Calculated properties

Bi3S8Tl4Tm (No. 166) by r2SCAN+rVV10 shifted to the HSE06 gap (remark: 4f levels left out) => theoretical onset above band gap 0.48 eV, onset of direct absorption at 10 per μm 2.31 eV, direct absorption at 589 nm 5.8 per μm, efficiency of an ideal solar cell 0.5 μm thick by direct absorption 20.0 %
C36H34N2 (No. 2) by r2SCAN+rVV10 shifted to the HSE06 gap => theoretical onset above band gap 0.04 eV, onset of direct absorption at 10 per μm 2.91 eV, direct absorption at 589 nm 0.00 per μm, efficiency of an ideal solar cell 0.5 μm thick by direct absorption 5.5 %
LaMnN3 (Cmcm) by r2SCAN shifted to the HSE06 gap => theoretical onset above band gap 0.23 eV, onset of direct absorption at 10 per μm 0.95 eV, efficiency of an ideal solar cell 0.5 μm thick by direct absorption 13.4 %
KO8OsP2 (No. 148) by r2SCAN shifted to the HSE06 gap => theoretical onset above band gap 0.06 eV, onset of direct absorption at 10 per μm 2.95 eV, direct absorption at 589 nm 0.00 per μm, efficiency of an ideal solar cell 0.5 μm thick by direct absorption 13.2 %
BrFOSn2 (No. 67) by r2SCAN shifted to the HSE06 gap => theoretical onset above band gap 0.33 eV, onset of direct absorption at 10 per μm 3.68 eV, direct absorption at 589 nm 0.00 per μm, efficiency of an ideal solar cell 0.5 μm thick by direct absorption 6.5 %
H2I2Th (No. 166) by r2SCAN shifted to the HSE06 gap with spin–orbit coupling => theoretical onset above band gap 0.12 eV, onset of direct absorption at 10 per μm 3.40 eV, direct absorption at 589 nm 0.00 per μm, efficiency of an ideal solar cell 0.5 μm thick by direct absorption 8.2 %
CoRbSe3V (No. 11) by r2SCAN shifted to the HSE06 gap => theoretical onset above band gap 0.05 eV, onset of direct absorption at 10 per μm 1.36 eV, efficiency of an ideal solar cell 0.5 μm thick by direct absorption 31.4 %
CsLiPuSe3 (No. 63) by r2SCAN+rVV10 shifted to the HSE06 gap => theoretical onset above band gap 0.55 eV, onset of direct absorption at 10 per μm 1.70 eV, direct absorption at 589 nm 23 per μm, efficiency of an ideal solar cell 0.5 μm thick by direct absorption 17.8 %
BiNSr4Te (No. 107) by r2SCAN+rVV10 shifted to the HSE06 gap => theoretical onset above band gap 0.60 eV, onset of direct absorption at 10 per μm 2.71 eV, direct absorption at 589 nm 4.1 per μm, efficiency of an ideal solar cell 0.5 μm thick by direct absorption 16.9 %
FeNpO4 (P21/c) by r2SCAN+U shifted to the HSE06 gap => theoretical onset above band gap 0.06 eV, onset of direct absorption at 10 per μm 2.39 eV, direct absorption at 589 nm 2.9 per μm, efficiency of an ideal solar cell 0.5 μm thick by direct absorption 31.5 %
Au3KTe2 (No. 164) by r2SCAN shifted to the HSE06 gap with spin–orbit coupling => theoretical onset above band gap 0.75 eV, onset of direct absorption at 10 per μm 2.13 eV, direct absorption at 589 nm 9.6 per μm, efficiency of an ideal solar cell 0.5 μm thick by direct absorption 13.1 %
HgMnTc2O8 (P-3m1) by r2SCAN+U+rVV10 shifted to the HSE06 gap => theoretical onset above band gap 0.06 eV, onset of direct absorption at 10 per μm 2.07 eV, direct absorption at 589 nm 13 per μm, efficiency of an ideal solar cell 0.5 μm thick by direct absorption 21.3 %